| compound | symmetry | method | bulk modulus B$_0$ [GPa] |
|---|---|---|---|
| hexagonal Nd2 O9 Si3 | P6$_3$/mcm, #193 | r²SCAN | 129 |
| Sc11Ge10 | I4/mmm | r²SCAN | 92 |